Calculated properties

r2SCAN gives Si1 V1 Zr1 in P4/nmm a bulk modulus of 163 GPa, a shear modulus of 78 GPa and a Young's modulus of 202 GPa.